Calculated properties

Compound & Space group & Case & Method & Result \\
\hline
Cu2HgPbS4 & I-42m & -1% biaxial strain in the (001) plane & HSE06 hybrid DFT & lowest optical phonon at the zone centre (negative if imaginary) 46.61 cm⁻¹ \\
InGa2As2Sb & P3m1 & - & DFT (PBEsol) & elastic constant C44 25.50 GPa; Poisson's ratio (Hill average) 0.273; Vickers hardness (empirical estimate) 4.470 GPa; longitudinal speed of sound in a polycrystal 4.151 km/s; transverse speed of sound in a polycrystal 2.321 km/s; elastic Debye temperature 258.1 K \\